First-principles data

Q: What does LDA on r2SCAN+rVV10 geometries give for a freestanding anatase (I41/amd) TiO₂ (110) slab with 12 cation layers (bare) (remark: not checked against measurements; these methods wrongly put other TiO2 phases below rutile)?
A: The relative energy E_rel (bulk P42/mnm rutile = 0) is 340.3 meV per cation and the total energy of the uncleaved crystal relative to that of bulk rutile (space group P42/mnm) is -35.8 meV per cation.

Q: What does DD-PBE0 give for H at an interstitial site in amorphous In-Ga-Zn oxide (In:Ga:Zn = 3:1:2 at. ratio) (mean over sites) (remark: a learned potential made the glass; not checked against measurements; in r2SCAN it would probably ionise first at some sites)?
A: The lowest saddle-point energy relative to the initial site for one H hop between metals, q = -1 is 0.84 eV.

Q: What does r2SCAN+rVV10//rev-vdW-DF2 give for loss of one H atom from adsorbed CH₂ to the surface, forming CH* and H*, on Al-terminated Al₃Ta(110) (remark: the same calculation in rev-vdW-DF2 missed its lab check)?
A: The forward activation barrier from the adsorbed reactant is 0.93 eV.

Q: What does DD-PBE0 on HSE06 geometries give for Al_Si in disilicon dinitride oxide (Cmc2₁) (charge +1, spin 1, about C1 symmetry, nucleus: Si with 1 O at 1.60 Å and 3 N at 1.70 to 1.77 Å, 1.77 Å from the atom with the most spin)?
A: The net spin within the atom's Voronoi cell is -0.004 electrons.

Task: estimate the hybrid DFT (HSE06) result for the Cᵢ–Nᵢ center in silicon-I (charge 0, spin 1/2, about Cs symmetry, nucleus: Si with 4 Si at 2.32 to 2.36 Å, 3.36 Å from the atom with the most spin, mean of 2 alike) (remark: the isotropic part lacks core polarization).
Answer: Fermi-contact hyperfine coupling a for silicon-29 -52.3 MHz and anisotropic ²⁹Si hyperfine constant b (A∥ = a + 2b) -5.27 MHz

Q: What does transition-state theory on HSE06-D3(BJ)//r2SCAN+rVV10 give for the reaction [C2H3O2]* + Hf(OiPr)4 → OiPr* + [C2H3O2]Hf(OiPr)3 (Hf(OiPr)4 = tetraisopropoxohafnium) at a full inhibitor layer of acetic acid (bound by AcOH + OH* → C2H3O2* + H2O; 3.4 per nm²) on amorphous SiO₂ with 4.1 OH/nm² (1.45 nm² cell, gas at 10 Pa) (remark: not checked against measurements; an unconfirmed saddle; one patch of a glass that a learned potential made; the slab has a lower form; with estimated vibrations)?
A: The decadic logarithm of the rate coefficient in s⁻¹ for reaction out of the adsorbed state at 250 °C is 4.6.

Q: What does scalar-relativistic ωB97M-V give for an isolated system of one neutral fluorine atom and one neutral osmium atom (lowest electronic state found, relative to the separate atoms) (remark: not checked against measurements)?
A: The pair potential V(r) at r = 0.2 Å is 10634.4 eV, the pair potential V(r) at r = 0.25 Å is 6547.2 eV, the pair potential V(r) at r = 0.3 Å is 4218.9 eV, the pair potential V(r) at r = 0.35 Å is 2804.3 eV, the pair potential V(r) at r = 0.4 Å is 1936.9 eV and the pair potential V(r) at r = 0.45 Å is 1379.9 eV.

Q: What does hybrid DFT (HSE06) give for hydrogen interstitial close to the amorphous HfO₂/amorphous InGa₃Zn₂O₈ interface (0.9 Å into the amorphous InGa3Zn2O8 from interface 2, bonded to 1 O at charge +1, bonded to 1 Hf + 2 Zn at charge -1) (remark: one site in one model; one charge is only metastable; the glass itself may hold the carrier; this method missed its lab check; includes rebonding)?
A: The mass-weighted structural difference between the equilibrium geometries in charge states +1 and -1 is 11.4 amu^½ Å.

Task: estimate the DFT (LDA) result for wurtzite AlN with Mg on 12.5% of the cation sites and Zr on 12.5% of the cation sites, with the dopants filling whole columns along c (stress-free, Al36Mg6Zr6N48 cell) (remark: the same calculation in r2SCAN+rVV10 missed its lab check).
Answer: basal-plane high-frequency permittivity ε∞,11, 3 ∥ c 5.04 and ε∞,∥ 5.27

Task: estimate the r2SCAN ΔSCF on HSE06 geometries result for a Zr atom (bonded to 6 O at 2.06 to 2.33 Å; 2.3 Å from the defect's centre; 0.9 Å into the orthorhombic Hf0.5Zr0.5O2 from the interface) at an O vacancy (charge -2; 0.3 Å into the orthorhombic Hf0.5Zr0.5O2 from the interface) in a stack of orthorhombic Hf₀.₅Zr₀.₅O₂(100)/amorphous SiO₂ stack (remark: atoms' shifts narrowly missed their lab check; one small model of the interface; the alloy is an ordered stand-in).
Answer: XPS binding-energy shift of Zr 3d from the same atom's defect-free value -2.01 eV

Task: estimate the B2GP-PLYP-D3(BJ)//ωB97X-D3(BJ) result for the gas-phase dissociation CoI2 → CoI + I (remark: not checked against measurements; includes a large, rough spin-orbit shift).
Answer: BDE at 0 K 2.60 eV

Q: What does r2SCAN+rVV10 give for a Cl atom (in Cl2Si; bonded to Si; one of 2 alike) of reacted SiHCl3 (split into Cl2Si (on Co and Si), H (on Si) and Cl (on Co and Si)) on bare CoSi2(111), ending in a Si-Co-Si trilayer (coverage 0.91 per nm²) (remark: other products may be lower)?
A: The r(Cl-Si) is 2.06 angstrom and the Δz above the uppermost heavy atom of the adsorbate-free surface is 2.9 angstrom.

Task: estimate the RPBE//rev-vdW-DF2 result for the reaction Ru(acac)2(CO)2* + H* → Ru(acac)(CO)2* + Hacac* on Al-terminated RuAl(100) (Hacac: acetylacetone (enol), acac: acetylacetonate) (remark: this method puts whole depositions too far uphill).
Answer: ΔE of reaction with adsorbates at infinite separation -2.17 eV

Q: What does a collision-limit estimate on r2SCAN-D4//PBE0-D3(BJ) give for the gas-phase reaction Ti(OMe)4(NH3) → Ti(OMe)4 + NH3 (remark: not checked against measurements; at the collision or kT/h limit)?
A: The log10 of the upper-bound first-order rate constant (s⁻¹) in the high-pressure limit at 400 °C is 13.1.

Q: What does r2SCAN+rVV10 give for an m-Hf₀.₅Zr₀.₅O₂ (111) slab in vacuum (P21/c, 5 cation layers) (Hf and Zr in alternate planes, with 6 H2O taken up on each face per 49 Å² cell) (remark: not checked against measurements; some molecules are loosely bound and turn easily; sensitive to the arrangement of H)?
A: The percent change in the distance between cation planes 1 and 2 with respect to the bulk (counting from the side with the higher vacuum level) is 0.1 %, the percent change in the distance between cation planes 2 and 3 with respect to the bulk (counting from the side with the higher vacuum level) is 0.4 %, the percent change in the distance between cation planes 3 and 4 with respect to the bulk (counting from the side with the higher vacuum level) is 0.3 % and the percent change in the distance between cation planes 4 and 5 with respect to the bulk (counting from the side with the higher vacuum level) is 0.2 %.

Task: estimate the rev-vdW-DF2 result for ScI3 (R-3).
Answer: shortest iodine-scandium distance 2.885 angstrom

Task: estimate the r2SCAN+rVV10//rev-vdW-DF2 result for the SiCl₃CH₂CHCH₂* → CH₂CHCH₂* + SiCl₃* reaction on silicon-terminated PtSi(011) (axes b < a < c) (remark: not checked against measurements).
Answer: ΔE of reaction with adsorbates at infinite separation -0.55 eV

Task: estimate the PBEsol ΔSCF on r2SCAN+rVV10 geometries result for a C atom (in C10H14IrO4; bonded to O and 2 C; C-O 1.28 Å, C-C 1.40 to 1.50 Å; one of 2 alike) of the adsorbed product of the step O-H* + Ir(acac)3 → O-Ir(acac)2* + Hacac on hydroxylated α-Al₂O₃(0001) termination with 15.3 μ-OH/nm² (coverage 0.73 per nm²) (remark: its lab check passed, but had no case like this; the product may have lower forms; less sure, as electrons probably drifted into a level that the hole pulls down).
Answer: C 1s XPS binding energy referred to the vacuum level of the surface before adsorption and calibrated to a single measured peak 290.69 eV

Task: estimate the r2SCAN+rVV10//rev-vdW-DF2 result for the reaction Cu(iPr-amd)* + O* → Cu(CH3CH(CH3)NC(CH3)NC(CH3)CH3)* + OH* on Cu(111) (iPr-amd: N,N'-diisopropylacetamidinate) (remark: this method puts whole depositions too far uphill).
Answer: ΔE of reaction with adsorbates at infinite separation -0.54 eV

Q: What does r2SCAN+rVV10 give for the reaction AlMe2(OiPr) → C5H12AlO* + H* (by C-H scission; AlMe2(OiPr) = isopropoxodimethylaluminium) on bare Ru(0001) surface (1.01 nm² cell) (remark: not checked against measurements)?
A: The ΔE, separated reactants → adsorbed products is -3.48 eV.

Task: estimate the scalar-relativistic LDA result for an isolated system of one neutral chlorine atom and one neutral krypton atom (lowest electronic state found, relative to the separate atoms) (remark: not checked against measurements).
Answer: pair potential V(r) at r = 1.1 Å 80.53 eV, pair potential V(r) at r = 1.2 Å 53.05 eV, pair potential V(r) at r = 1.3 Å 35.30 eV, pair potential V(r) at r = 1.4 Å 23.97 eV, pair potential V(r) at r = 1.5 Å 16.79 eV and pair potential V(r) at r = 1.6 Å 11.50 eV

Q: What does HSE06 on r2SCAN geometries give for an O atom (bonded to 1 In, 1 Ga and 1 Zn; 2.94 Å from the defect) at an O vacancy holding one H (charge -1; as H on metal; the missing O was bonded to 2 In and 2 Zn; nearest metals Zn at 1.5 Å, Zn at 2.1 Å, In at 2.5 Å, In at 2.5 Å and In at 2.9 Å) in amorphous 2:1:1 indium-gallium-zinc oxide (remark: such values missed their lab check; a learned potential made the glass; it may ionize in a larger cell; metals trap two of the electrons, and in HSE06 such forms are almost never as stable as charge +1; includes a lasting rearrangement of the glass)?
A: The electric quadrupole coupling constant C_Q of the O-17 nucleus is 5.46 MHz.

Task: estimate the ωB97M-V//ωB97X-D3(BJ) result for the gas-phase dissociative electron attachment e⁻ + Fe(CO)3(NMe3) → Fe(CO)2(NMe3)⁻ + CO (remark: not checked against measurements; the double hybrid and the other functionals disagree; a ground state's spin is unsure; spin-contaminated).
Answer: thermochemical threshold Eth(0 K) 1.45 eV

Task: estimate the LAK on r2SCAN geometries result for an In atom (bonded to 6 O; 3.56 Å from the defect) at interstitial H (charge -1; as H on metal; nearest metals Zn at 1.7 Å, In at 1.9 Å, Zn at 2.4 Å, In at 3.1 Å and Ga at 3.5 Å) in amorphous InGaZnO₄ (remark: such values missed their lab check, which had only other elements; a learned potential made the glass; usually not the lowest form at this charge; the sign means little, as η is near 1).
Answer: quadrupole coupling constant C_Q of ¹¹⁵In -151 MHz